{"formula": "magnesiotaaffeite-2N'2S (Mg3BeAl8O16)", "xc": "DFT-r2SCAN", "n (E ⊥ c)": 1.709, "refractive index for polarisation parallel to the c-axis": 1.704, "experiment": "refractive index 1.7208 (taaffeite, single crystal, at 589 nm, in the basal plane, natural gemstone 2), refractive index 1.717 (taaffeite, at 589 nm, along c)"}
{"formula": "Al2SnO4", "sg": "Ama2", "xc": "DFT-r2SCAN", "n (E ∥ a)": 1.877, "n (E ∥ b)": 1.805, "refractive index for polarisation parallel to the c-axis": 1.901}